compound & case & functional & remark & result \\
\hline
reaction of adsorbed cyclo[CH(O)CH$_{2}$CH$_{2}$CHCHCH$_{2}$CH$_{2}$CH] with adsorbed O to adsorbed cyclo[CCH(O)CH$_{2}$CH$_{2}$CHCHCH$_{2}$CH$_{2}$] and OH on Ir(100) & - & rev-vdW-DF2 & - & length of the breaking C-H bond in the transition state 1.38 Å; d$_{TS}$(H-O), forming bond 1.28 Å; magnitude of the imaginary frequency at the transition state in the rigid-slab approximation 1617 1/cm; net adsorbate charge at the transition state from Bader analysis -1.12 e; ZPE difference between transition state and initial state -0.10 eV \\
reactant complex of the gas-phase protolysis ScCp2Cl + HCl → ScCpCl2 + CpH & singlet state & r2SCAN-D4//ωB97X-D3(BJ) & not checked against measurements & H − H(separated reactants) at 298 K -46.8 kJ/mol \\